Calculations on O substituting for N (O_N) (site 2 of 3) in ordered In0.4Ga0.6N [I-4m2] (site fraction 1/25) with DFT-LDA (remark: doubtful: it includes the strain energy of another functional's geometry) yield a substitution energy of -1.53 eV.
With r2SCAN meta-GGA, we obtain for Mn substituting for Y in Y2C3N6 [C2/m] (12.5% Mn) a net spin moment of the cell of 4 μB and a largest spin moment on one atom of 3.712 μB.